Experiment gives unstrained AlP (zinc blende, F-43m) a band gap of 2.43 eV (298 K). Within hybrid DFT (HSE06), AlP (space group P42/mnm) (+3% biaxial strain in the (100) plane, other dimensions held) is found to have a computed electronic band gap of 2.37 eV.

Within HSE06+D3(BJ), Ca2ICl3 (space group Cm) is found to have a computed electronic band gap of 5.27 eV.

CaFe2Al3 (space group P4/mmm) was studied in HISS, where its computed electronic band gap equals 0.00 eV.

Within DFT (PBEsol), tetragonal Mg$_{4}$SeTe$_{3}$ (space group I$\bar{4}$2m) ((001) biaxial strain, ε = -1.6%) is found to have a computed electronic band gap of 2.18 eV.

Within HISS, tetragonal Cu$_{2}$AlBS$_{4}$ (space group I$\bar{4}$) ((001) biaxial strain, ε = +0.8%) is found to have a computed electronic band gap of 3.45 eV.

Within DFT (PBEsol), orthorhombic La$_{3}$Y$_{3}$In$_{3}$Mg$_{2}$Al (space group Imm2) is found to have a computed electronic band gap of 0.00 eV.

Within DFT (PBEsol), InGa2As2Sb (space group Cm) (remark: doubtful: it relaxed to a cell whose proportions differ from the given one's by over 8%) is found to have a computed electronic band gap of 0.00 eV.

monoclinic MgCd$_{2}$Se$_{2}$Te (space group Cm) (at the lattice parameters of MgZn$_{2}$Se$_{2}$Te) was studied in hybrid DFT (HSE06), where its computed electronic band gap equals 2.25 eV.

In the lab, unstrained BeS (F-43m) shows a band gap of 5.5 eV. tetragonal BeS (space group P4$_{2}$/mnm) ([001] axis strained uniaxially by -0.5%) was studied in hybrid DFT (HSE06), where its computed electronic band gap equals 4.34 eV.

rhombohedral Pb$_{3}$ZnSe$_{3}$Te (space group R3m) was studied in SCAN+rVV10, where its computed electronic band gap equals 0.61 eV.

B2 CoHf (space group Pm-3m) (on the lattice of CoIn) was studied in hybrid DFT (HSE06), where its computed electronic band gap equals 0.00 eV.

rhombohedral MgHgS$_{2}$ (space group R$\bar{3}$m) (at a pressure of 6 GPa) was studied in DD-RSH-CAM, where its computed electronic band gap equals 2.36 eV.

Within hybrid DFT (HSE06), tetragonal Sc$_{3}$PdN (space group I4/mcm) is found to have a computed electronic band gap of 0.00 eV.

Within DFT (r2SCAN), trigonal BaLuCu$_{2}$Ge$_{2}$ (space group P$\bar{3}$m1) is found to have a computed electronic band gap of 0.00 eV.

Within r2SCAN+D3(BJ)-ATM, orthorhombic MgScInAl (space group Pmmm) is found to have a computed electronic band gap of 0.00 eV.

orthorhombic HfRhSi$_{2}$ (space group Pmn2$_{1}$) was studied in HSE12s, where its computed electronic band gap equals 0.00 eV.